Simulation summary

Task: estimate the PBEsol result for ZnAl (#194) (wavelength: 633, thickness: 10).
Answer: least plasma energy over polarisations 8.94 eV, ratio of the second-greatest to the greatest of the three principal plasma energies 0.91, reflectance at 633 nm 91 %, plasmonic quality −ε1/ε2 at 633 nm 2.63, lightness L* 96 and redness a* 0.00

Task: estimate the r²SCAN+rVV10 result for Li5NbO5 (#12).
Answer: volume 9.6 Å³ per atom